Crystal  Space group  System  Functional  Remark  Result
rock salt scandium monoarsenide  -  (100) surface  r2SCAN  -  surface energy γ 0.74 J/m^2
Gd4AsSe3  #139  temperature: 300, mass of: Gd, mass: 78.0  Boltzmann equation in r²SCAN, with Gd's mass set to 78  without scattering by electrons or spins; metallic, and in good metals electrons carry most of the heat; the lattice part leaves out scattering by electrons, so may be too high  κ_l,avg (300 K, BTE, r2SCAN, mass of one element modified) 29.79 W m⁻¹ K⁻¹; r2SCAN Boltzmann-transport lattice thermal conductivity κ_l along the best-conducting direction at 300 K after mass substitution on one element 32.16 W m⁻¹ K⁻¹; smallest principal component of the lattice thermal conductivity tensor at 300 K from the Boltzmann transport equation with r²SCAN and a modified mass for one element 25.03 W m⁻¹ K⁻¹; κ_lat anisotropy ratio (max/min) at 300 K from the r2SCAN phonon BTE with mass substitution on a single element 1.28; κ_lat (avg., isotopically pure, 300 K, r2SCAN-BTE, mass of one element modified) 31.91 W m⁻¹ K⁻¹; κ_ph,a (300 K, r2SCAN BTE, modified mass for one atomic species) 32.16 W m⁻¹ K⁻¹
LuPt2Si2  I4/mmm  (103) surface  r2SCAN  -  work function φ 4.29 eV
BaCaO2  Pnma  -  r2SCAN  -  magnetic moment per atom 0.00 Bohr magnetons per atom
Zr5Cd3  #123  (102) surface  r2SCAN  -  work function φ 3.87 eV
Na2GeP2  #72  -  HSE06  -  calculated E_gap 1.44 eV
Dy2Sn2O7  Fd-3m  -  r2SCAN  -  largest principal value of the r2SCAN BTE lattice thermal conductivity tensor at 300 K 3.45 W m⁻¹ K⁻¹
NaSr2NdTi4O12  #111  -  r²SCAN+rVV10  -  volume 11.6 Å³/atom